First-principles data

According to PET-MAD-S 1.6 (machine-learned potential), VHgPb3P4 (P-43m) (at 2 GPa) has a mean atomic volume of 26.4 Å³ per atom.
At the PBE+U level, Ga3Ir2Eu (Cmcm) shows a mean atomic volume of 19.1 Å³ per atom.